DFT results

When the neutral point defect Ni_La (7-fold site) in rhombohedral La4Ni3Pb4 (space group R3, no. 146) (33-atom supercell) is calculated with DFT (r2SCAN), the average outward movement of the atoms coordinating the defect site is -0.346 Å and the maximum host-atom displacement Δr_max is 1.682 Å.
We ran r2SCAN+D3(BJ) on the neutral point defect Nb_Mo in rhombohedral NbMoSe4 (space group R3m, no. 160) (24-atom supercell) and found that its average outward movement of the atoms coordinating the defect site is 0.031 Å and its maximum host-atom displacement Δr_max is 0.032 Å.